- cubic CaIn3 in Pm-3m, no. 221: DFT-PBEsol density of states within about 0.2 eV of the Fermi level 0.439 states/eV per atom, mean Fermi velocity 9.627 10⁵ m/s, shear modulus (Hill average) 25.01 GPa, Young's modulus (Hill average) 62.93 GPa, elastic constant C11 70.73 GPa, elastic constant C12 29.66 GPa
- orthorhombic Ru3PtAl4 in Pmmm, no. 47, on the lattice of Ru3NiAl4: OFR2 density of states within about 0.2 eV of the Fermi level 0.508 states/eV per atom
- trigonal PdAuAgIn2 in P3m1, no. 156, on the lattice of NiAuAgIn2: HISS density of states within about 0.2 eV of the Fermi level 0.303 states/eV per atom
- trigonal HfNbN2 in P-3m1, no. 164: AM05 density of states within about 0.2 eV of the Fermi level 0.286 states/eV per atom
- tetragonal TaRu3Al2 in P4/mmm, no. 123, on the lattice of TaRu3In2: DFT-PBEsol density of states within about 0.2 eV of the Fermi level 0.449 states/eV per atom
- rhombohedral Pd3Si2 in R-3m, no. 166, -1.2% biaxial strain in the (0001) plane: DFT-PBEsol density of states within about 0.2 eV of the Fermi level 0.465 states/eV per atom, mean in-plane stress, positive in tension -3.477 GPa
- rock-salt HgO in Fm-3m: r2SCAN+rVV10 density of states within about 0.2 eV of the Fermi level 0.369 states/eV per atom, mean Fermi velocity 3.033 10⁵ m/s
- trigonal TiTaHfRu3 in P3m1, no. 156, on the lattice of TiTaNbRu3: optB86b-vdW density of states within about 0.2 eV of the Fermi level 0.633 states/eV per atom
- trigonal LaZrPd2Ge2 in P-3m1, no. 164: DFT-r2SCAN density of states within about 0.2 eV of the Fermi level 0.461 states/eV per atom
- YCo2SiSb in I4mm: WC density of states within about 0.2 eV of the Fermi level 0.602 states/eV per atom, spin polarisation near the Fermi level 24.92 %, largest spin moment on one atom 0.573 μB
- monoclinic RhCuTe4 in P2/m, no. 10, +1.6% uniaxial strain along [100], other dimensions held: DFT-HSE06 density of states within about 0.2 eV of the Fermi level 0.216 states/eV per atom
- tetragonal TaRhAu2 in P4/mmm, no. 123, on the lattice of TaRhNi2: DFT-HSE06 density of states within about 0.2 eV of the Fermi level 0.744 states/eV per atom, mean Fermi velocity 3.573 10⁵ m/s
- tetragonal MnIr2Al3 in P4/mmm, no. 123: DFT (LDA) density of states within about 0.2 eV of the Fermi level 0.467 states/eV per atom, spin polarisation near the Fermi level -71.65 %, largest spin moment on one atom 1.466 μB
- orthorhombic V2TaSn in Cmcm, no. 63: AM05 density of states within about 0.2 eV of the Fermi level 0.866 states/eV per atom
- monoclinic Ba2AuIn3 in Cm, no. 8: DFT (LDA) density of states within about 0.2 eV of the Fermi level 0.728 states/eV per atom
- BaSrF2 in R-3m, -1.5% biaxial strain in the (0001) plane: DFT-r2SCAN density of states within about 0.2 eV of the Fermi level 0.259 states/eV per atom, mean Fermi velocity 2.671 10⁵ m/s, energy relative to the unstrained cell 2.976 meV/atom, mean in-plane stress, positive in tension -1.133 GPa
- cubic manganese aluminum in Pm-3m, no. 221: DFT-PBEsol density of states within about 0.2 eV of the Fermi level 1.065 states/eV per atom, mean Fermi velocity 2.594 10⁵ m/s, spin polarisation near the Fermi level -83.56 %, largest spin moment on one atom 1.835 μB [measured: MnAl (τ, P4/mmm): ordered moment 1.94 μB (for Mn)]
- monoclinic Au4AgIn in C2/m, no. 12: DFT-PBEsol density of states within about 0.2 eV of the Fermi level 0.318 states/eV per atom
- tetragonal Au2CuSbSe4 in I-42m, no. 121, at 1.5 GPa: TM density of states within about 0.2 eV of the Fermi level 0.438 states/eV per atom
- cubic chromium monogermanide in P2_13, no. 198, +1% biaxial strain in the (001) plane: HISS density of states within about 0.2 eV of the Fermi level 0.378 states/eV per atom, spin polarisation near the Fermi level -6.51 %, largest spin moment on one atom 3.919 μB
- orthorhombic tantalum disilicide in Cmcm, no. 63, on the lattice of HfSi2: DFT-PBEsol density of states within about 0.2 eV of the Fermi level 0.457 states/eV per atom
- ThSi2-type yttrium disilicide in I4_1/amd, no. 141, +3% biaxial strain in the (110) plane: SCAN+rVV10 density of states within about 0.2 eV of the Fermi level 0.341 states/eV per atom, energy relative to the unstrained cell 16.95 meV/atom, mean in-plane stress, positive in tension 4.938 GPa
- tetragonal Si3CGe2 in I-4m2, no. 119, -3.6% uniaxial strain along [110]: DFT-r2SCAN density of states within about 0.2 eV of the Fermi level 0.054 states/eV per atom, energy relative to the unstrained cell 10.42 meV/atom, uniaxial stress, positive in tension -5.228 GPa
- orthorhombic Ta2Mo in Cmcm, no. 63: AM05 density of states within about 0.2 eV of the Fermi level 0.821 states/eV per atom
- tetragonal Sr2TiRuO6 in I4/m, no. 87, at 20 GPa: DFT (LDA) density of states within about 0.2 eV of the Fermi level 0.520 states/eV per atom, spin polarisation near the Fermi level -2.99 %, largest spin moment on one atom 0.323 μB
- orthorhombic Nb2ZnGa5 in Cmmm, no. 65: DFT-r2SCAN density of states within about 0.2 eV of the Fermi level 0.252 states/eV per atom, shear modulus (Hill average) 101.2 GPa, Young's modulus (Hill average) 243.7 GPa, Poisson's ratio (Hill average) 0.204, longitudinal speed of sound in a polycrystal 5.838 km/s, transverse speed of sound in a polycrystal 3.560 km/s
- tetragonal ordered TaIn0.5Al0.5 in I-4m2, no. 119, on the lattice of Zr2InAl: SCAN density of states within about 0.2 eV of the Fermi level 0.793 states/eV per atom, mean Fermi velocity 3.739 10⁵ m/s
- VS in Pnma, +0.75% shear strain between [001] and [100]: DFT (LDA) density of states within about 0.2 eV of the Fermi level 0.887 states/eV per atom, energy relative to the unstrained cell 0.374 meV/atom, shear stress 1.244 GPa
- rhombohedral Mg2Cu3S4Te in R3m, no. 160: r2SCAN-L density of states within about 0.2 eV of the Fermi level 0.683 states/eV per atom
- RuCuAl6 in Fm-3m: HSE03 (remark: doubtful) density of states within about 0.2 eV of the Fermi level 0.415 states/eV per atom
- hexagonal YHfN in P-6m2, no. 187: LDA (VWN) density of states within about 0.2 eV of the Fermi level 0.438 states/eV per atom
- monoclinic Au2ZnSnSTe3 in Cm, no. 8: DFT-PBEsol density of states within about 0.2 eV of the Fermi level 0.216 states/eV per atom